Simulation summary

- CaHI [P4/nmm, #129]: r2SCAN+rVV10 work of adhesion to Ag(001) by r2SCAN+rVV10 0.40 J/m², energy of the interface with Ag(001) by r2SCAN+rVV10 1.01 J/m², wetting ratio with Ag(001) by r2SCAN+rVV10 0.15
- cubic C(100)/hexagonal Na3P(0001) heterojunction, coincidence cell 3: r2SCAN+rVV10 with HSE06 band edges valence offset (film less substrate) -1.49 eV, conduction offset (film less substrate) 2.66 eV
- cubic CdTe(110)/orthorhombic La2TiO5(001) heterojunction: r2SCAN+rVV10 with HSE06 band edges valence offset (film less substrate) 1.62 eV, conduction offset (film less substrate) -2.19 eV
- hexagonal Cr2AlC(0001) on top of tetragonal Nb3Si(100): r2SCAN+rVV10 work of separation 4.43 J/m², shortest distance across 2.31 Å
- CuAu(101)/thortveitite-type Y2Si2O7(111) interface: r2SCAN+rVV10 with HSE06 band edges electron barrier 2.92 eV
- orthorhombic BaTiO3(100) on top of cubic SrTiO3(100): r2SCAN+rVV10 work of separation 3.04 J/m², shortest distance across 1.89 Å
- orthorhombic Co2Si(001) on top of trigonal BaMg2Sb2(10-11): r2SCAN+rVV10 shortest distance across 2.49 Å, interface dipole 1.44 eV
- cubic ZrO2(111) on top of tetragonal HfO2(101): r2SCAN+rVV10 work of separation 2.87 J/m², shortest distance across 2.07 Å, interface dipole -0.139 eV
- Pm-3m CoAl(110) on P-4m2 Ga2AsP(100) [zincblende (110)]: r2SCAN+rVV10 shortest distance across 2.20 Å, interface dipole 0.758 eV
- InP/CdS0.875Te0.125 on InP(110): HSE06 + spin-orbit coupling (remark: this method failed a lab check: barrier for electrons) electron barrier from the first layer into the second -0.176 eV
- cubic GaP(110)/rhombohedral Y6WO12(01-12) heterojunction: r2SCAN+rVV10 with HSE06 band edges valence offset (film less substrate) 1.84 eV, conduction offset (film less substrate) -0.368 eV
- P63/mmc WS2(0001) on R-3m Sb2Te3(0001): r2SCAN+rVV10 with HSE06 band edges valence offset (film less substrate) -0.713 eV, conduction offset (film less substrate) 0.580 eV
- Fm-3m Pt(110) on Fm-3m HfO2(110), fit 4: r2SCAN+rVV10 shortest distance across 2.12 Å, interface dipole 1.75 eV
- rock-salt InTe(100)/hexagonal BaAgP(10-10) contact: r2SCAN+rVV10 with HSE06 band edges (remark: this method failed a lab check: a barrier's change between two metals on one substrate) electron barrier 0.817 eV, hole barrier -0.0818 eV
- Sc8CN3 [R-3m]: DFT (r2SCAN) bulk modulus 102 GPa
- Im-3m Ta(110) on P3221 SiO2(01-11), fit 4: r2SCAN+rVV10 with HSE06 band edges (remark: this method failed a lab check: a barrier's change between two metals on one substrate) electron barrier 2.79 eV, hole barrier 5.08 eV